Computed values

NiV₅ (space group Cmmm) / HSE06 / lowest q = 0 optical phonon frequency ν_opt (minus sign if imaginary): 96.48 cm^-1
Mg3Be2CdTe6 (space group Cm) / TPSS (remark: doubtful: it includes the strain energy of another functional's geometry) / enthalpy of formation: -0.61 eV atom⁻¹
AlNbRhRu (space group I4̄m2), on the lattice of NbRuNiAl / r2SCAN (remark: without LO-TO splitting) / highest Γ-point phonon frequency: 358 cm^-1
AgAl₂LiS₄ (space group I4̄), on the lattice of LiAgAl2Se4 / PBEsol (remark: without LO-TO splitting) / highest Γ-point phonon frequency: 373 cm^-1
Bi₂BrO₄Sc (space group P4/mmm) / PBEsol / conduction-band effective mass: 0.23 mₑ
Ba₃O₇Sr₄ (space group Immm) / PBEsol / lowest q = 0 optical phonon frequency ν_opt (minus sign if imaginary): 53.30 cm^-1 / mean electronic dielectric constant ε∞: 4.076 / direction-averaged n(0): 2.019
Cl₄SeTe₃Zr₂ (space group Cm), +1.5% shear strain between [100] and [010] / PET-MAD-S 1.6 (machine-learned potential) / total energy per atom referenced to zero strain: 0.593 meV per atom / shear stress component: 0.395 GPa
Cl₃Cs (space group R3̄m) / HSE06 / lowest q = 0 optical phonon frequency ν_opt (minus sign if imaginary): 51.00 cm^-1
Ca3SnPb2Te6 (space group C2/m) / PBEsol / compression modulus: 43 GPa
CsAgMgTe2 (space group I-4m2) / PBEsol+D3(BJ)-ATM / static dielectric constant κ: 10.0
As₂CuGe (space group I4̄2d) / PET-OMAD-S (machine-learned potential) / volume: 21.1 Å^3/atom
GaLaPd₂ (space group R3̄m) / MACE-MPA-0 (machine-learned potential) / lowest q = 0 optical phonon frequency ν_opt (minus sign if imaginary): 67.73 cm^-1